DFT results

α-cristobalite SiO2(101) with 4.9 single silanols per nm², band of the antisymmetric Si-Cl stretch of Cl bonded to Si (2 modes per cell) at the reacting site after the step O-SiMe3* + SiCl4 → O-SiCl3* + SiMe3Cl (earlier: SiMe3(NMe2) binds at O-H and loses NMe2 as HNMe2), 1.6 nm² cell by r²SCAN+rVV10 (remark: not checked against measurements; the product may have lower forms) => infrared intensity (per cell, field normal to the surface) 0.4 km/mol